Computed values

Nb5Pd2B12 [Immm] / r2SCAN / crystallographic density Dx 7.45 g/cm^3 / atomisation energy per atom 6.63 eV atom⁻¹ / density of states at the Fermi level 0.36 per eV per atom
V₂Fe₂O₇ [C2/m] / r2SCAN / crystallographic density Dx 4.13 g/cm^3 / ΔE vs. competing phases 43 meV per atom / atomisation energy per atom 5.67 eV atom⁻¹ / density of states at the Fermi level 0.24 per eV per atom